r²SCAN predicts that Hf2Te3 (space group R-3) has a formation energy of -0.90 eV/atom. r²SCAN gives ZnCu2SiSe2S2 (space group Pc) a formation energy of -0.59 eV/atom. r²SCAN predicts that Os35Tb18LaSi36 (space group C2) has a volume of 16.9 Å³/atom. r²SCAN gives TiZr2Si2 (space group P4/mbm) a magnetic moment of 0.00 μB/atom.